Simulation summary

intermetallic WPdNi4 (F-43m), point defect V(W)^{0}, pure-element reservoirs, 24-atom supercell
functional: SevenNet-l3i5 (machine-learned potential)
formation enthalpy: 1.94 eV

nickel hydride Ni2H (P-3m1), point defect C(i)^{0}, supercell of 27 atoms, under nickel-rich conditions
functional: OFR2
remark: doubtful: it includes the strain energy of another functional's geometry
formation enthalpy: 0.16 eV

intermetallic Au4Zn3In (P4/mmm), point defect V(Au)^{0}, pure-element reservoirs, 32-atom supercell
functional: DFT-r2SCAN
formation enthalpy: 0.16 eV

CdSnAs2 (P-4m2), neutral As vacancy, 32-atom cell, from the pure elements
functional: DFT (LDA)
remark: doubtful
formation enthalpy: 1.47 eV

CaSb2O4 (C2/m), neutral H interstitial, 28-atom cell, from the pure elements
functional: SevenNet-l3i5+D3(BJ) (machine-learned potential)
formation enthalpy: 0.14 eV

Y2Sc4Ge3O2 (I4/mmm), neutral Ge vacancy (9-fold site), 33-atom cell, from the pure elements
functional: DFT-HSE06
remark: doubtful: it includes the strain energy of another functional's geometry
formation enthalpy: 3.62 eV

Cd7Se6Te (R3m), point defect Cd(i)^{0}, pure-element reservoirs, 42-atom supercell
functional: r2SCAN+SOC
remark: doubtful: it includes the strain energy of another functional's geometry
formation enthalpy: 1.97 eV

lithium strontium phosphide LiSrP (P4/nmm), point defect V(Sr)^{0}, pure-element reservoirs, 24-atom supercell
functional: DFT-PBEsol
remark: doubtful: it includes the strain energy of another functional's geometry
formation enthalpy: 3.79 eV

titanium niobium aluminum carbide Ti3Nb2Al2C3 (R3m), point defect V(C)^{0} (site 2 of 3), pure-element reservoirs, 40-atom supercell
functional: r2SCAN+D3(BJ)
formation enthalpy: 2.66 eV

intermetallic CaZn2 (P63/mmc), point defect V(Zn)^{0} (12-fold site), supercell of 36 atoms, under zinc-rich conditions
functional: PET-OMAD-S (machine-learned potential)
formation enthalpy: 1.11 eV

VMoMnFeAl (R3m), neutral vanadium-on-Al antisite defect, pure-element reservoirs, 35-atom supercell
functional: DFT-r2SCAN
formation enthalpy: 1.04 eV

intermetallic Nb3V (Fm-3m), point defect v(Nb)^{0} (next to 4 Nb and 4 V), supercell of 32 atoms, under vanadium-rich conditions
functional: DFT (LDA)
remark: doubtful: it includes the strain energy of another functional's geometry
formation enthalpy: 3.32 eV

Nb2CuC MAX phase, point defect V(Nb)^{0}, pure-element reservoirs, 32-atom supercell
functional: DFT-PBEsol
formation enthalpy: 3.78 eV

intermetallic Ca2Pt4AgGa3 (P-4m2), point defect V(Pt)^{0} (site 1 of 3), pure-element reservoirs, 30-atom supercell
functional: PET-OMAD-S (machine-learned potential)
formation enthalpy: 1.90 eV

magnesium tin zinc oxide MgSn3Zn2O6 (Cm), point defect Mg(Zn)^{0} (site 1 of 2), pure-element reservoirs, 24-atom supercell
functional: SevenNet-l3i5+D3(BJ) (machine-learned potential)
formation enthalpy: -2.39 eV

Mg3Zn3S4Se2 (Cm), neutral S vacancy (site 2 of 4), 36-atom cell, from the pure elements
functional: DFT-PBEsol
formation enthalpy: 3.94 eV

intermetallic ScRhIn5 (P4/mmm), point defect In(Sc)^{0}, pure-element reservoirs, 28-atom supercell
functional: optB88-vdW
remark: doubtful: it includes the strain energy of another functional's geometry
formation enthalpy: 2.46 eV

Sn3Ge3Se5Te (P3m1), point defect Ge(Sn)^{0} (site 2 of 3), pure-element reservoirs, 36-atom supercell
functional: DFT-PBEsol
formation enthalpy: 0.36 eV

Li2InGaSe4 (I-4), neutral Ga-on-Li antisite (site 1 of 2), 40-atom cell, from the pure elements
functional: MACE-MPA-0 (machine-learned potential)
formation enthalpy: 2.03 eV

CrHfCN (P3m1), neutral Cr vacancy (site 3 of 3), 48-atom cell, from the pure elements
functional: r2SCAN+rVV10
remark: doubtful: it includes the strain energy of another functional's geometry
formation enthalpy: 4.38 eV

intermetallic Mg8YZn4 (C2/m), point defect V(Y)^{0}, pure-element reservoirs, 52-atom supercell
functional: DFT-HSE06
remark: doubtful: it includes the strain energy of another functional's geometry
formation enthalpy: 2.35 eV

intermetallic HfAgZn (P-62m), point defect Ag(Hf)^{0}, pure-element reservoirs, 27-atom supercell
functional: optB88-vdW
remark: doubtful: it includes the strain energy of another functional's geometry
formation enthalpy: 0.74 eV

intermetallic Pt2NiAgCu8 (P2/m), point defect V(Cu)^{0} (site 5 of 5), pure-element reservoirs, 24-atom supercell
functional: DFT-r2SCAN
formation enthalpy: 1.42 eV

intermetallic Hf2Pt9Bi (P4/mmm), point defect V(Hf)^{0}, pure-element reservoirs, 24-atom supercell
functional: DFT-PBEsol
formation enthalpy: 4.79 eV